First-principles data

Formula	Space group	Theory	Result	lab value
CaBCl5	Cm	r2SCAN+rVV10	density ρ 1.74 g/cm^3; cohesive energy E_c 3.85 eV atom⁻¹	-
ordered Hg0.5Cd0.5Te	Ibam	r2SCAN+rVV10	density ρ 7.23 g/cm^3; cohesive energy E_c 2.07 eV atom⁻¹	-
BaCrTe2	Pmmn	r2SCAN+rVV10	density ρ 5.58 g/cm^3; energy above the convex hull of competing phases 80 meV/atom; cohesive energy E_c 3.92 eV atom⁻¹; D(E_F) 0.28 per eV per atom	-
Ba2PtIrN2	P4_2/mmc	r2SCAN	density ρ 9.13 g/cm^3; energy above the convex hull of competing phases -39 meV/atom; cohesive energy E_c 5.16 eV atom⁻¹; D(E_F) 0.25 per eV per atom	-
chalcopyrite ZnSiAs2	I-42d	r2SCAN	density ρ 4.71 g/cm^3; energy above the convex hull of competing phases -106 meV/atom; cohesive energy E_c 3.25 eV atom⁻¹	density = 4.69 g/cm³ (298 K, pycnometry)
YRu2P2	I4/mmm	r2SCAN	density ρ 7.54 g/cm^3; energy above the convex hull of competing phases -26 meV/atom; cohesive energy E_c 5.83 eV atom⁻¹; D(E_F) 0.38 per eV per atom	-
ZnIn2SeS3	P2_1/m	r2SCAN	density ρ 4.60 g/cm^3; cohesive energy E_c 3.32 eV atom⁻¹	-
LaOF	F-43m	r2SCAN	density ρ 6.09 g/cm^3; energy above the convex hull of competing phases 48 meV/atom; cohesive energy E_c 6.66 eV atom⁻¹	LaOF (phase not stated): density = 6.02 g/cm³
Hf3Al2	P42/mnm	r2SCAN	density ρ 10.00 g/cm^3; energy above the convex hull of competing phases 37 meV/atom; cohesive energy E_c 5.63 eV atom⁻¹; D(E_F) 0.91 per eV per atom	density = 9.941 g/cm³ (X-ray)
KCu2S2	P-3m1	rev-vdW-DF2	density ρ 3.99 g/cm^3; energy above the convex hull of competing phases 28 meV/atom; D(E_F) 0.73 per eV per atom	-
LuCrF6	R-3	r2SCAN+U	density ρ 6.81 g/cm^3; energy above the convex hull of competing phases 219 meV/atom	-
ThPo	P-6m2	PBEsol	density ρ 11.38 g/cm^3; D(E_F) 0.52 per eV per atom	-